Computed values

Within r2SCAN+U with spin-orbit coupling, tetragonal LiFeO2 (lithium iron dioxide) [I-42d, No. 122] is found to have a weak FM moment per magnetic site of 0.002 μB and a canting angle of the magnetic moments of 0.02 degrees.